B on C's site next to interstitial H in 4H-SiC (P63mc) (4H polytype, charge -1, spin 1/2, on the quasi-cubic site of C, about Cs symmetry, nucleus: C with 4 Si at 1.87 to 1.89 Å, 3.4 Å from the atom with the most spin, mean of 2 alike) was studied in DD-PBE0 on HSE06 geometries (remark: this charge is never the stable one), where its carbon-13 contact hyperfine coupling equals 35.6 MHz, its b(¹³C) (where A∥ = a + 2b) equals 0.38 MHz and its ∫(ρ↑ − ρ↓) dV over the atom's Voronoi cell equals 0.008 electrons.